Calculated properties

1. a-InGaZnO4 (low density, 5.53 g/cc), Zn atom (bonded to 4 O; 3.03 Å from the defect) at interstitial H (charge +1; as a hydroxyl; nearest metals Zn at 2.5 Å, Ga at 2.5 Å, Zn at 2.5 Å, Ga at 2.7 Å and Zn at 3.0 Å): r²SCAN (remark: not checked against measurements; a learned potential made the glass; without the cell's charged background, about 0.2 eV higher per unit of positive charge; with the core hole its sign may differ) initial-state Zn 1s binding-energy shift (relative to its element's mean in the defect-free film) 0.15 eV, initial-state Zn 1s binding-energy shift (relative to the same atom without the defect) 0.19 eV